reaction Ru(cod)(CO)3(g) + 2 H2(g) → Ru(s) + 4 C2H4(g) + 3 CO(g), cod: 1,5-cyclooctadiene; RPBE//rev-vdW-DF2 (remark: this method missed its lab check, putting depositions too far uphill); electronic contribution to the reaction energy 2.41 eV; reaction free energy at 200 °C with each gas at 1 bar -1.13 eV; reaction free energy at 300 °C with each gas at 1 bar -1.85 eV; reaction free energy at 400 °C with each gas at 1 bar -2.55 eV
reaction 3 IrCp(CO)2(g) + 5 SiH4(g) → Ir3Si5(s) + 3 CpH(g) + 6 CO(g) + 17/2 H2(g); r2SCAN+rVV10//rev-vdW-DF2 (remark: this method missed its lab check, putting depositions too far uphill); electronic contribution to the reaction energy -2.31 eV; reaction free energy at 200 °C with each gas at 1 bar -8.18 eV; reaction free energy at 300 °C with each gas at 1 bar -9.31 eV; reaction free energy at 400 °C with each gas at 1 bar -10.45 eV
the reaction MoF5(g) + 5/2 HCHO(g) → Mo(s) + 5/2 CO(g) + 5 HF(g); optB88-vdW//rev-vdW-DF2 (remark: this method missed its lab check, putting depositions too far uphill); electronic contribution to the reaction energy 1.95 eV; reaction free energy at 200 °C with each gas at 1 bar -0.60 eV; reaction free energy at 300 °C with each gas at 1 bar -1.10 eV; reaction free energy at 400 °C with each gas at 1 bar -1.61 eV
the reaction 2 Ni(Me-amd)2(g) + 1/2 Si2H6(g) → Ni2Si(s) + 4 CH3CHNCH3(g) + 4 HCN(g) + 7/2 H2(g), Me-amd: N,N'-dimethylacetamidinate; rev-vdW-DF2 (remark: this method missed its lab check, putting depositions too far uphill); electronic contribution to the reaction energy 3.91 eV; reaction free energy at 200 °C with each gas at 1 bar -3.25 eV; reaction free energy at 300 °C with each gas at 1 bar -4.53 eV; reaction free energy at 400 °C with each gas at 1 bar -5.81 eV
reaction IrCp(CO)2(g) + 5 O2(g) → Ir(s) + 5 CO2(g) + 2 CO(g) + 5/2 H2(g); optB88-vdW//rev-vdW-DF2 (remark: this method missed its lab check, putting depositions too far uphill); electronic contribution to the reaction energy -19.35 eV; reaction free energy at 200 °C with each gas at 1 bar -21.70 eV; reaction free energy at 300 °C with each gas at 1 bar -22.11 eV; reaction free energy at 400 °C with each gas at 1 bar -22.53 eV
the reaction Ni(acac)2(g) + 4 SiH2Cl2(g) → NiSi2(s) + 2 CH3C(O)CHCCH2(g) + 2 SiCl2(g) + H2(g) + 4 HCl(g) + 2 H2O(g), acac: acetylacetonate; rev-vdW-DF2 (remark: this method missed its lab check, putting depositions too far uphill); electronic contribution to the reaction energy 7.93 eV; reaction free energy at 200 °C with each gas at 1 bar 3.19 eV; reaction free energy at 300 °C with each gas at 1 bar 2.27 eV; reaction free energy at 400 °C with each gas at 1 bar 1.36 eV
reaction Nb(CH3)3Cl2(g) + 3 SiH3N(CH3)2(g) → NbSi2(s) + 3 CH3NCH2(g) + SiCl2(g) + 9/2 H2(g) + 3 CH4(g); r2SCAN+rVV10//rev-vdW-DF2 (remark: this method missed its lab check, putting depositions too far uphill); electronic contribution to the reaction energy 1.82 eV; reaction free energy at 200 °C with each gas at 1 bar -2.92 eV; reaction free energy at 300 °C with each gas at 1 bar -3.80 eV; reaction free energy at 400 °C with each gas at 1 bar -4.68 eV
the reaction 23 TiAl(s) + AlH3(N(CH3)3)(g) → 12 TiAl2(s) + Ti2N(s) + 6 TiH2(s) + 3 TiC(s); RPBE//rev-vdW-DF2 (remark: this method missed its lab check, putting depositions too far uphill); electronic contribution to the reaction energy -11.06 eV; reaction free energy at 200 °C with each gas at 1 bar -9.85 eV; reaction free energy at 300 °C with each gas at 1 bar -9.45 eV; reaction free energy at 400 °C with each gas at 1 bar -9.08 eV